Calculated properties

Calculations on cubic Fe₄AlGe (F4̄3m) with r2SCAN yield a volume of 13.3 Å³ per atom. Calculations on orthorhombic ZnBe₂Se₃ (Imm2) with HSE06 yield a volume of 18.9 Å³ per atom.